Task: estimate the r2SCAN-D4//PBE0-D3(BJ) result for the gas-phase reaction PCl3 + HF → PFCl2 + HCl.
Answer: enthalpy change of the reaction at 298 K -32.9 kJ mol⁻¹

Task: estimate the r2SCAN+rVV10//PBE0-D3(BJ) result for the gas-phase reaction CH3C(O)CHCO → CH3C(CH)O + CO (remark: not checked against measurements; a ground state's spin is unsure).
Answer: molar reaction enthalpy at 298 K 334.0 kJ mol⁻¹

Task: estimate the PBE0-D3(BJ) result for the gas-phase reaction BeEt2 → BeHEt + C2H4 (remark: not checked against measurements).
Answer: enthalpy change of the reaction at 298 K 140.2 kJ mol⁻¹ and entropy change of the reaction at 298 K and 1 bar 140 J/(mol K)

Task: estimate the PBE0-D3(BJ)//ωB97X-D3(BJ) result for CuI + SiH3 → Cu + SiH3I (abstraction, gas phase) (remark: the same calculation in ωB97M-V missed its lab check on transition metals' reaction enthalpies).
Answer: ΔH of reaction at 298 K -40.7 kJ mol⁻¹

Task: estimate the ωB97M-V//PBE0-D3(BJ) result for the gas-phase reaction GaCl2(OiPr) → GaHCl2 + Me2CO (remark: not checked against measurements).
Answer: enthalpy change of the reaction at 298 K 88.3 kJ mol⁻¹, reaction free energy at 298 K and 1 bar 37 kJ mol⁻¹, reaction free energy at 500 K and 1 bar 1 kJ mol⁻¹ and reaction free energy at 700 K and 1 bar -36 kJ mol⁻¹

Q: What does ωB97M-V//ωB97X-D3(BJ) give for the gas-phase reaction SiCl(CH3)3 + SiH(OSiH3)3 → SiH(CH3)3 + SiCl(OSiH3)3 (second reactant: a molecular model of a hydride; surface modeled: silica) (remark: not checked against measurements)?
A: The ΔH of reaction at 298 K is 10.6 kJ mol⁻¹, the molar Gibbs energy change on reaction at 100 °C and a pressure of 1 bar is 3.6 kJ mol⁻¹, the molar Gibbs energy change on reaction at 200 °C and a pressure of 1 bar is 2.5 kJ mol⁻¹, the molar Gibbs energy change on reaction at 300 °C and a pressure of 1 bar is 1.4 kJ mol⁻¹ and the molar Gibbs energy change on reaction at 400 °C and a pressure of 1 bar is 0.5 kJ mol⁻¹.

Q: What does r2SCAN-D4//ωB97X-D3(BJ) give for the protonolysis reaction MoCl5(g) + N2H4(g) → Mo(NH2NH)Cl4(g) + HCl(g) (remark: the same calculation in ωB97M-V missed its lab check on transition metals' reaction enthalpies)?
A: The ΔH of reaction at 298 K is -54.8 kJ mol⁻¹.

Task: estimate the r2SCAN-D4//PBE0-D3(BJ) result for the gas-phase reaction BMe2(NHEt) → BMe2(NH2) + C2H4 (remark: not checked against measurements).
Answer: enthalpy change of the reaction at 298 K 74.0 kJ mol⁻¹

Task: estimate the ωB97M(2)//PBE0-D3(BJ) result for the gas-phase reaction Rh(CH2CHCHCH2)Cp → Rh(CH2CHCHCH2) + Cp (remark: not checked against measurements; far from the other functionals).
Answer: molar reaction enthalpy at 298 K 477.8 kJ mol⁻¹

Task: estimate the optB88-vdW//PBE0-D3(BJ) result for the gas-phase reaction Ti(N(CH3)2)2Cl2 → Ti(N(CH3)2)Cl2 + N(CH3)2 (remark: not checked against measurements).
Answer: molar reaction enthalpy at 298 K 330.2 kJ mol⁻¹

Task: estimate the PW6B95-D3(BJ)//ωB97X-D3(BJ) result for the protonolysis reaction RhCl(CO)2(g) + N2H4(g) → Rh(NH2NH)(CO)2(g) + HCl(g) (remark: the same calculation in ωB97M-V missed its lab check on transition metals' reaction enthalpies).
Answer: ΔH of reaction at 298 K -6.8 kJ mol⁻¹

Task: estimate the PBE0-D3(BJ)//ωB97X-D3(BJ) result for the reaction RhCl(PF3)2(g) + Si2H6(g) → Rh(SiH3)(PF3)2(g) + SiH3Cl(g) (remark: not checked against measurements).
Answer: ΔH of reaction at 298 K -42.9 kJ mol⁻¹

Task: estimate the ωB97M(2)//PBE0-D3(BJ) result for the gas-phase reaction Si(CH3)3(OC(CF3)(CHC(CF3)(O))) → Si(CH3)2(OC(CF3)(CHC(CF3)(O))) + CH3.
Answer: molar reaction enthalpy at 298 K 157.7 kJ mol⁻¹

Q: What does CCSD(T)//PBE0-D3(BJ) give for the gas-phase reaction CH3CHCCCH2 → CH2CHCCCH2 + H?
A: The molar reaction enthalpy at 298 K is 325.9 kJ mol⁻¹.

Task: estimate the CCSD(T)//PBE0-D3(BJ) result for the gas-phase reaction MoOI2 → MoI2 + O (remark: not checked against measurements).
Answer: molar reaction enthalpy at 298 K 645.5 kJ mol⁻¹

Task: estimate the ωB97M-V//ωB97X-D3(BJ) result for the gas-phase abstraction Rh(C2H4)2(acac) + OH → Rh(CH3C(O)CHC(CH2)O)(C2H4)2 + H2O (acac: acetylacetonate) (remark: this method missed its lab check on transition metals' reaction enthalpies).
Answer: ΔH of reaction at 298 K -93.8 kJ mol⁻¹, molar Gibbs energy change on reaction at 100 °C and a pressure of 1 bar -96.9 kJ mol⁻¹, molar Gibbs energy change on reaction at 200 °C and a pressure of 1 bar -98.1 kJ mol⁻¹, molar Gibbs energy change on reaction at 300 °C and a pressure of 1 bar -99.4 kJ mol⁻¹ and molar Gibbs energy change on reaction at 400 °C and a pressure of 1 bar -100.7 kJ mol⁻¹

Q: What does PBE0-D3(BJ) give for the gas-phase reaction CH2CO → CH2 + CO (remark: not checked against measurements)?
A: The molar reaction enthalpy at 298 K is 358.0 kJ mol⁻¹ and the Δ_rS(298 K, 1 bar) is 151 J/(mol K).

Task: estimate the ωB97M-V//ωB97X-D3(BJ) result for the gas-phase protolysis RhH(CO)4 + CH3OH → Rh(CH3O)(CO)4 + H2 (remark: this method missed its lab check on transition metals' reaction enthalpies).
Answer: ΔH of reaction at 298 K 101.5 kJ mol⁻¹, molar Gibbs energy change on reaction at 100 °C and a pressure of 1 bar 113.4 kJ mol⁻¹, molar Gibbs energy change on reaction at 200 °C and a pressure of 1 bar 116.8 kJ mol⁻¹, molar Gibbs energy change on reaction at 300 °C and a pressure of 1 bar 119.8 kJ mol⁻¹ and molar Gibbs energy change on reaction at 400 °C and a pressure of 1 bar 122.6 kJ mol⁻¹

Q: What does ωB97M-V//ωB97X-D3(BJ) give for AlF3 + AlH(CH3)2 → AlHF2 + Al(CH3)2F (gas-phase ligand exchange) (remark: not checked against measurements)?
A: The ΔH of reaction at 298 K is -33.2 kJ mol⁻¹, the molar Gibbs energy change on reaction at 100 °C and a pressure of 1 bar is -37.1 kJ mol⁻¹, the molar Gibbs energy change on reaction at 200 °C and a pressure of 1 bar is -38.1 kJ mol⁻¹, the molar Gibbs energy change on reaction at 300 °C and a pressure of 1 bar is -39.1 kJ mol⁻¹ and the molar Gibbs energy change on reaction at 400 °C and a pressure of 1 bar is -40.1 kJ mol⁻¹.

Q: What does CCSD(T)//PBE0-D3(BJ) give for the gas-phase reaction SiH3(CH2SiMe3) → SiH2 + SiMe4?
A: The enthalpy change of the reaction at 298 K is 231.6 kJ mol⁻¹.

Task: estimate the ωB97M-V//PBE0-D3(BJ) result for the gas-phase reaction MoOBr3 + NH3 → MoOBr2(NH2) + HBr (remark: not checked against measurements).
Answer: enthalpy change of the reaction at 298 K 38.8 kJ mol⁻¹, reaction free energy at 298 K and 1 bar 41 kJ mol⁻¹, reaction free energy at 500 K and 1 bar 40 kJ mol⁻¹ and reaction free energy at 700 K and 1 bar 39 kJ mol⁻¹

Task: estimate the ωB97M(2)//PBE0-D3(BJ) result for the gas-phase reaction CH3CHNH → CH3CHN + H.
Answer: molar reaction enthalpy at 298 K 377.2 kJ mol⁻¹

Q: What does ωB97M-V//PBE0-D3(BJ) give for the gas-phase reaction Ga(NEt2)3 + H2S → Ga(NEt2)2(SH) + HNEt2 (remark: not checked against measurements)?
A: The enthalpy change of the reaction at 298 K is -59.2 kJ mol⁻¹, the reaction free energy at 298 K and 1 bar is -71 kJ mol⁻¹, the reaction free energy at 500 K and 1 bar is -80 kJ mol⁻¹ and the reaction free energy at 700 K and 1 bar is -89 kJ mol⁻¹.

Task: estimate the r2SCAN-D4//ωB97X-D3(BJ) result for the gas-phase reaction WF6 + cyclo[OSiH2OSiH2OSiH2] → W(OSiH2OSiH2OSiH2F)F5 (second reactant: a molecular model of a siloxane ring of three Si; surface modeled: silica) (remark: not checked against measurements).
Answer: ΔH of reaction at 298 K -66.6 kJ mol⁻¹

Q: What does CCSD(T)//PBE0-D3(BJ) give for the gas-phase reaction Ir(iPr-amd)(C2H4)2 + H2 → IrH(C2H4)2 + HiPr-amd (iPr-amd: N,N'-diisopropylacetamidinato) (remark: not checked against measurements)?
A: The enthalpy change of the reaction at 298 K is 124.4 kJ mol⁻¹.

Q: What does ωB97M-V//PBE0-D3(BJ) give for the gas-phase reaction ZrCl3(StBu) → ZrCl3(SH) + Me2C=CH2 (remark: not checked against measurements)?
A: The enthalpy change of the reaction at 298 K is 77.8 kJ mol⁻¹, the reaction free energy at 298 K and 1 bar is 20 kJ mol⁻¹, the reaction free energy at 500 K and 1 bar is -21 kJ mol⁻¹ and the reaction free energy at 700 K and 1 bar is -62 kJ mol⁻¹.

Q: What does CCSD(T)//ωB97X-D3(BJ) give for the protonolysis reaction WF6(g) + HI(g) → WF5I(g) + HF(g) (remark: the same calculation in ωB97M-V missed its lab check on transition metals' reaction enthalpies)?
A: The ΔH of reaction at 298 K is 53.6 kJ mol⁻¹.

Task: estimate the CCSD(T)//PBE0-D3(BJ) result for the gas-phase reaction Al(N(CH3)2)F2 → Al(CH3NCH2)F + HF (remark: not checked against measurements).
Answer: molar reaction enthalpy at 298 K 363.0 kJ mol⁻¹

Task: estimate the r2SCAN-D4//PBE0-D3(BJ) result for the gas-phase reaction Pt(CH3)2(cod) → Pt(cyclo[CH2CH2CHCHCH2CHCHCH])(CH3) + CH4 (cod: 1,5-cyclooctadiene) (remark: not checked against measurements).
Answer: molar reaction enthalpy at 298 K 104.4 kJ mol⁻¹

Q: What does ωB97M-V//ωB97X-D3(BJ) give for the protonolysis reaction BCl3(g) + CH3OH(g) → BCl2OCH3(g) + HCl(g)?
A: The ΔH of reaction at 298 K is -69.7 kJ mol⁻¹, the molar Gibbs energy change on reaction at 100 °C and a pressure of 1 bar is -66.4 kJ mol⁻¹, the molar Gibbs energy change on reaction at 200 °C and a pressure of 1 bar is -65.5 kJ mol⁻¹, the molar Gibbs energy change on reaction at 300 °C and a pressure of 1 bar is -64.6 kJ mol⁻¹ and the molar Gibbs energy change on reaction at 400 °C and a pressure of 1 bar is -63.8 kJ mol⁻¹.

Task: estimate the CCSD(T)//ωB97X-D3(BJ) result for the gas-phase insertion WOCl4 + SiF2 → WO(SiClF2)Cl3 (remark: the same calculation in ωB97M-V missed its lab check on transition metals' reaction enthalpies).
Answer: ΔH of reaction at 298 K -159.2 kJ mol⁻¹

Task: estimate the r2SCAN-D4//ωB97X-D3(BJ) result for the protonolysis reaction RhCl(PF3)2(g) + N2H4(g) → Rh(NH2NH)(PF3)2(g) + HCl(g) (remark: the same calculation in ωB97M-V missed its lab check on transition metals' reaction enthalpies).
Answer: ΔH of reaction at 298 K -16.5 kJ mol⁻¹